Computed values

## monoclinic ZrO₂, substitutional carbon on the oxygen site (C_O), O site, CN = 3 (Zr), d_avg = 2.09 Å, M = 2 μB (q = +2), 1 μB (q = +1), metastable at q = +2
HISS results
remark: one charge is never the lowest (negative U); the host also self-traps holes; such values missed their lab check
vertical optical emission energy, defect to valence band, charge +1 before capture: 2.32 eV
E_opt (vertical), hole photoionization to the valence band from charge +2: 4.44 eV

## aqueous-phase OH⁻ attack cleaving the Zr–N linkage of the Zr(OH)₃-NHZr(OH)₃ cluster representing an oxidized zirconium nitride surface, 3 extra explicit H2O, [etchant] = 1 M, hydrolysis pathway
ωB97M-V/SMD//B3LYP-D4 results
remark: this method missed its lab check; the metal has fewer neighbors than in many solids, so may react far more easily than its film; the metal may hold too few waters; ωB97M-V's barriers on metals are below measured ones; forms with a further bridge, which can be much lower, were left out
maximum Gibbs energy rise from the reactants or any minimum to a later transition state at 25 °C: 57.8 kJ mol⁻¹
per-bond log10 TST rate (rate in s⁻¹) for 1 M etchant at T = 25 °C: 2.7

## amorphous oxide with a metal composition of In:Ga:Zn = 2:3:1, Zn atom (with a share of the trapped electrons; neighbours O at 1.92, 1.93 and 1.98 Å; nearest metal Ga at 2.32 Å; 4.32 Å from the defect) at interstitial H (charge -1; as a hydroxyl; nearest metals In at 2.6 Å, Ga at 2.8 Å, In at 2.9 Å, Ga at 3.0 Å and In at 3.1 Å)
r2SCAN ΔSCF results
remark: not checked against measurements; a learned potential made the glass; metals trap two of the electrons, and in HSE06 such forms are almost never as stable as charge +1; includes a lasting rearrangement of the glass; without the cell's charged background, about 0.2 eV higher per unit of positive charge
Zn 2p BE shift vs. mean Zn BE of the defect-free film: -0.64 eV

## α-cristobalite SiO2(101) with 4.9 single silanols per nm², band of the bend of OH bonded to Si (mixed with the Si-O stretch of OH bonded to Si; motion of the slab's own bonds; the lower in wavenumber of 2 such; 4 modes per cell) at the reacting site after the step O-MoOCl3* + H2O → O-MoOCl2(OH)* + HCl (earlier: MoOCl4 binds at O-H and loses Cl as HCl), 1.6 nm² cell
DFT (PBEsol) results
remark: not checked against measurements; the product may have lower forms; rough, from few k-points
in-plane infrared intensity Ix + Iy per cell: 270 km/mol

## indium zinc oxide (amorphous, 1 In per 1 Zn), In atom (bonded to 5 O; 3.43 Å from the defect) at an O vacancy with one H 2.3 Å away (charge -1; as H on metal; the missing O was bonded to 1 In and 3 Zn; the metals nearest to the vacant site are In at 1.5 Å, Zn at 1.7 Å, Zn at 1.9 Å, Zn at 2.4 Å and Zn at 3.4 Å)
HSE06 on r2SCAN geometries results
remark: such values missed their lab check, which had only other elements; a learned potential made the glass; it may ionize in a larger cell; metals trap two of the electrons, and in HSE06 such forms are almost never as stable as charge +1
nuclear quadrupole interaction constant C_Q(¹¹⁵In): 386 MHz

## amorphous In-Ga oxide (In:Ga = 2:1), O atom (bonded to 3 In; 2.61 Å from the defect) at an O vacancy with one H 4.1 Å away (charge -1; as H on metal; the missing O was bonded to 1 In and 2 Ga; the metals nearest to the vacant site are In at 1.6 Å, In at 1.6 Å, In at 2.9 Å, In at 3.2 Å and Ga at 3.5 Å)
LAK on r2SCAN geometries results
remark: such values missed their lab check; a learned potential made the glass; metals trap two of the electrons, and in HSE06 such forms are almost never as stable as charge +1
¹⁷O quadrupolar coupling constant C_Q: 3.82 MHz

## tetragonal ordered In₀.₅Al₀.₅P (space group P-4m2), substitutional boron on the aluminum site (B_Al)
r2SCAN with HSE06 band edges results
only stable charge state q: 0.00 e

## monoclinic HfO2 (space group P21/c), interstitial W, net spin 1 μB at charge +3 and 0 μB at charge +2
HSE06 hybrid DFT results
remark: such barriers missed their lab check, and real ones can be far lower
ΔEb for electron capture, q = +3 (classical, from potential energy curves along the configuration coordinate): 1.02 eV
nonradiative electron capture barrier in the Marcus approximation, charge state +3 before capture: 0.84 eV

## the reaction Ni(iPr-amd)2* → Ni(CH3CH(CH3)NC(CH2)NCH(CH3)CH3)(iPr-amd)* + H* on Ni/Si-terminated NiSi(111) precovered with 0.6 iPr-amd per nm², 1.54 nm² cell, iPr-amd: N,N'-diisopropylacetamidinate
r2SCAN+rVV10//rev-vdW-DF2 results
remark: the same calculation in rev-vdW-DF2 missed its lab check on clean surfaces' barriers; the surface itself rearranges
reaction barrier measured from the adsorbed reactant: 1.24 eV

## surface reaction RhH(CO)₄(ads) + H(ads) → Rh(CO)₄(ads) + H₂(ads) on Rh(111) bearing 9.9 preadsorbed H per nm², A = 1.01 nm²
rev-vdW-DF2 results
remark: this method missed its lab check on clean surfaces' barriers; an adsorbed state may be short-lived; it may split as it lands; the path may rise further; only an estimate, as no saddle converged
energy barrier measured from the isolated adsorbed reactants: 0.62 eV

## added Nb atom in a-Zr₄₁Si₁₁N₄₈, relaxation started from the biggest holes in the network, averaged over sites
r2SCAN meta-GGA results
remark: a learned potential made the glass
Bader charge of Nb at the transition state of the easiest hop: 1.45 e
volume of the Bader basin of Nb at the easiest hop's saddle: 15.2 Å3
on-site magnetic moment of niobium at the saddle point of the lowest-activation-energy hop: 0.1 μ_B
shortest interatomic distance to Nb at the saddle point of the minimum-barrier jump: 2.04 Å

## alpha-GaN, scandium-fluorine pair (Sc_Ga–Fᵢ), charge 0, spin 1/2, about Cs symmetry, nucleus: N with 3 Ga at 1.89 to 1.95 Å and 1 F at 2.17 Å, with the most spin
HSE06 hybrid DFT results
remark: this charge is never the stable one
¹⁴N principal hyperfine coupling constant (smallest in magnitude): -6.04 MHz
¹⁴N A-tensor eigenvalue of intermediate magnitude: -6.17 MHz
largest-magnitude principal component of the nitrogen-14 hyperfine interaction: 111 MHz
core polarisation term of the ¹⁴N isotropic HFCC: -39.9 MHz

## SiHCl₃ adsorbed on F-precovered (16.3 nm⁻²) Si-terminated NbSi₂(10-12), A = 1.53 nm²
rev-vdW-DF2 results
remark: this method missed its lab check on clean surfaces; the surface itself rearranges; an adsorbed state may be short-lived; the layer has a lower arrangement that the search missed; may include a further rebuilding of the surface
E_ads − E_ads(clean surface), positive if weaker: 0.11 eV

## product complex of the gas-phase ligand exchange Ni(CH2CHCH2)Cp + Al(N(CH3)2)3 → Ni(N(CH3)2)Cp + Al(CH2CHCH2)(N(CH3)2)2, multiplicity: singlet
ωB97X-D3(BJ) results
ΔS(298 K, 1 bar) relative to separated reactants: -192.6 J/(mol K)
bond length d_Ni–N of the additional bond between the two reacting species: 1.95 Å
Ni-N Mayer bond order (extra bond between the reactants): 0.57
total Hirshfeld charge of the reactant 1 fragment: -0.12 e
absolute value of the total spin population summed over the first reactant's atoms: 0.00

## CH₃CCH* → CH₃CC* + H* on θ-CuAl₂(101) (Al/Cu-terminated)
RPBE//rev-vdW-DF2 results
remark: not checked against measurements
energy of reaction with all species adsorbed separately: 0.95 eV

## beta-Si3N4 (space group P63/m), Hf on Si's site next to interstitial O, charge -2
r2SCAN meta-GGA results
Bader partial charge q on one nitrogen atom lying 2.1 Å from the defect center: -2.13 e
average net Bader charge of 2 nitrogen atoms at a distance of 2.3 Å from the defect centre: -2.14 e
Bader partial charge q on one silicon atom lying 2.4 Å from the defect center: 3.10 e
Bader partial charge q on one nitrogen atom lying 2.6 Å from the defect center: -2.29 e
average net Bader charge of 2 silicon atoms at a distance of 2.8 Å from the defect centre: 3.08 e
average net Bader charge of 2 silicon atoms at a distance of 3.0 Å from the defect centre: 3.08 e

## 4H-SiC (space group P6₃mc), chlorine-magnesium pair (Cl_C–Mg_Si), global-minimum configuration found for each charge state
r2SCAN meta-GGA results
remark: not checked against measurements
lowest principal elastic dipole moment at charge +1 and EF = Ev (positive sign: defect expands the lattice): 16.6 eV
intermediate principal value of the elastic dipole tensor (positive = expansive) for charge state +1, Fermi level at the VBM: 23.3 eV
highest elastic dipole principal value for the defect with charge +1, Fermi level at the top of the valence band (expansion positive): 26.8 eV

## aluminum and niobium co-doped tetragonal-phase HfO₂ (P42/nmc), at 6.25% and 6.25% of cation sites, respectively, in-plane lattice fixed to the polar phase's (001) plane at 0% biaxial strain, most stable orientation of this phase, one Hf₂₈Al₂Nb₂O₆₄ special quasirandom structure
r2SCAN meta-GGA results
remark: the same calculation in r2SCAN+rVV10 missed its lab check; the tetragonal cell is distorted, and is tetragonal only on average
relative energy with respect to the ferroelectric Pca2_1 film: 24.9 meV per formula unit

## amorphous Ga-Zn oxide (Ga:Zn = 1:1), O atom (neighbours Ga at 1.93 Å (which has 4 O), Zn at 2.00 Å (4 O), Zn at 2.04 Å (4 O), Ga at 2.14 Å (4 O); 2.56 Å from the defect) at an O vacancy holding one H (charge +1; as H on metal; the missing O was bonded to 3 Ga; nearest metals Ga at 1.9 Å, Ga at 2.4 Å, Ga at 2.8 Å, Zn at 2.9 Å and Zn at 3.4 Å)
HSE06 ΔSCF on r2SCAN geometries results
remark: not checked against measurements; a learned potential made the glass; without the cell's charged background, about 0.2 eV higher per unit of positive charge
O 1s BE shift vs. mean O BE of the defect-free film: 0.38 eV

## C (space group Fd-3m), Au on C's site, charge +1, spin 1, about C3v symmetry, nucleus: C with 4 C at 1.54 to 1.57 Å, 2.95 Å from the atom with the most spin, mean of 3 alike
r2SCAN on HSE06 geometries results
Voronoi spin population of the atom: 0.018 electrons

## amorphous In-Ga oxide (In:Ga = 1:5), In atom (bonded to 5 O; 3.80 Å from the defect) at interstitial H (charge -1; as H on metal; nearest metals In at 1.8 Å, Ga at 2.5 Å, Ga at 2.7 Å, Ga at 2.9 Å and Ga at 3.0 Å)
r2SCAN meta-GGA results
remark: such values missed their lab check, which had only other elements; a learned potential made the glass; usually not the lowest form at this charge
nuclear quadrupole interaction constant C_Q(¹¹⁵In): 300 MHz
EFG asymmetry parameter η: 0.39

## the transition state for diffusion of S into the Si-terminated C54-TiSi2(111) surface, axes a < b < c, 1.5 S atoms/nm², between its most stable site up to 2.15 Å deep and that 2.15 to 4.3 Å deep
rev-vdW-DF2 results
remark: the clean surface is partly reconstructed; the saddle leads to a state with a displaced host atom
signed vertical distance of S above the clean slab's top atoms: -4.20 Å
minimum S–Ti interatomic distance: 2.21 Å
minimum S–Si interatomic distance: 2.23 Å
q_Bader(S): -1.50 e

## cubic AlSb (space group F-43m), substitutional phosphorus on the aluminum site (P_Al), 1 × 10²⁰ cm⁻³ defects in the +1 charge state, 1 unpaired electron each, at 300 K in the relaxation time approximation, excluding scattering by free carriers
PBEsol (partly with r2SCAN force constants) + T-matrix and Boltzmann transport results
remark: the same calculation in r2SCAN missed its lab check on dopants that give free carriers; the defect's scattering is probably a little low; leaves out scattering by the defect's spin or reorientation; from a small supercell, whose images affect the defect strongly
upper cutoff frequency for 50% of the cumulative phonon thermal conductivity: 1.1 THz
MFP at the 50% point of the phonon thermal conductivity accumulation function: 260 nm

## wurtzite AlN (space group P63mc), Au on Al's site, charge +2, spin 1, about C3v symmetry, nucleus: Al with 4 N at 1.86 to 1.89 Å, 1.89 Å from the atom with the most spin, mean of 6 alike
HSE06 hybrid DFT results
remark: the isotropic part lacks core polarization
²⁷Al isotropic hyperfine coupling constant: -5.97 MHz
²⁷Al anisotropic hyperfine constant b (A∥ = a + 2b): 0.82 MHz

## Si2N2O (space group Cmc21), Mn on Si's site, charge 0, spin 3/2, about C1 symmetry, nucleus: Mn with 1 O at 1.77 Å and 3 N at 1.81 to 1.84 Å, part of the defect and with the most spin
HSE06 hybrid DFT results
Voronoi spin population of the atom: 2.850 electrons
integrated s spin density inside the atomic PAW sphere: 0.016 electrons
net p-electron spin within the atom's projector augmented-wave sphere: 0.031 electrons
integrated d spin density inside the atomic PAW sphere: 2.776 electrons

## regular Ge-Ge bond with added H and OH near the interface of GeO2 on Ge(001), 1.1 Å from interface 1 on the Ge side
r2SCAN meta-GGA results
remark: one site in one model; shallow levels aren't counted; a lower structure may be missing
q for all EF within the Ge band gap: 0.00 e

## bare MgO(100), surface Mg atom (bonded to 5 O, and to O of the adsorbate; level with the adsorbate-free surface's top heavy atom; one of 3 alike) beside intact adsorbed Mo(CO)6, coverage 0.71 per nm²
HSE06 ΔSCF on r2SCAN+rVV10 geometries results
remark: its lab check passed, but had no case like this; a bond of the surface opens
Mg 2p3/2 binding energy shift relative to the substrate peak: 0.71 eV

## W(NtBu)2(NMe2)2 adsorbed on Si(100)-(2×1), with one F on each dimer atom, molecular adsorption, coverage 0.42 nm⁻²
r2SCAN+rVV10 results
remark: at best metastable, as a reacted form is lower in r2SCAN+rVV10
shortest bond from adsorbate W to surface F: 2.45 Å
shortest bond from adsorbate N to surface Si: 1.90 Å
largest Δd(W-N) on adsorption: 0.265 Å
largest Δd(C-N) on adsorption: 0.047 Å
largest Δd(C-H) on adsorption: -0.010 Å

## beta-Ga₂O₃ (space group C2/m), iron-lithium pair (Fe_Ga–Li_Ga), charge -2, spin 5/2, on the Ga site with 6 O at a mean 2.00 Å and the Ga site with 6 O at a mean 2.00 Å, about C1 symmetry, nucleus: Ga with 4 O at 1.79 to 1.88 Å, 3.23 Å from the atom with the most spin
HSE06 hybrid DFT results
remark: the isotropic part lacks core polarization
⁶⁹Ga A-tensor eigenvalue of least magnitude: 12.5 MHz
intermediate-magnitude principal value of the ⁶⁹Ga hyperfine tensor: 13.2 MHz
principal value of A(⁶⁹Ga) with the greatest magnitude: 16.5 MHz

## reaction AlH3(N(CH3)3)* → AlH3* + N(CH3)3* on Al-terminated Al3Ta(110) precovered with 15.1 F per nm², A = 1.4 nm²
harmonic transition-state theory on RPBE//rev-vdW-DF2 results
remark: the surface itself rearranges; the layer rearranges into a lower form than its reference; an adsorbed state may be short-lived; the layer has a lower arrangement that the search missed; counts from the reactant's rearranged layer; the top may be too high, as its layer is in a higher form than the reactant's; the search may have missed a lower arrangement of the layer; may include a further rebuilding of the surface; only an estimate, as no saddle converged; may be too fast, as any rise to the separated fragments isn't counted
log10 of the rate constant of the forward reaction in s⁻¹ at 200 °C: 11.6
log10 of the rate constant of the forward reaction in s⁻¹ at 300 °C: 12.1
log10 of the rate constant of the forward reaction in s⁻¹ at 400 °C: 12.4

## SiH₃N(CH₃)₂* → SiH₂N(CH₃)₂* + H* on Si-terminated tetragonal MoSi₂(112) with 16.9 preadsorbed Si atoms/nm², A = 1.24 nm²
r2SCAN+rVV10//rev-vdW-DF2 results
remark: the same calculation in rev-vdW-DF2 missed its lab check on clean surfaces' barriers; the surface itself rearranges; the layer has a lower arrangement that the search missed; the layer rearranges into a lower form than its reference
reaction barrier measured from the adsorbed reactant: 1.09 eV

## tetragonal NbP (space group I4₁md), freestanding (100) thin film (t = 0.67 nm), thickness: 4 atomic layers, top-side adsorbate: ordered O at 2.6 atoms/nm², temperature: 300 K, transport direction: [001]
RPBE on rescaled r2SCAN geometries results
remark: not checked against measurements; functionals differ widely on its moments
width-normalised ballistic conductance for a chemical potential shift of -0.2 eV: 1.25 G₀/nm
width-normalised ballistic conductance for a chemical potential shift of -0.1 eV: 1.63 G₀/nm
width-normalised ballistic conductance for a chemical potential shift of +0.1 eV: 2.04 G₀/nm
width-normalised ballistic conductance for a chemical potential shift of +0.2 eV: 1.67 G₀/nm